Calculated properties

With r2SCAN+rVV10, we obtain for a surface F atom (bonded to Al, and to Zr of the adsorbate; 0.1 Å below the adsorbate-free surface's top heavy atom; one of 2 alike) beside intact adsorbed ZrCl4 on partially F-terminated AlN(0001) (three F to every four top Al atoms) (surface coverage 1.00 nm⁻²) (remark: the slab has an unscreened polarization field; a bond of the surface opens) a bond length F-Al of 1.72 Å and a bond length F-Zr (to the adsorbate) of 2.14 Å.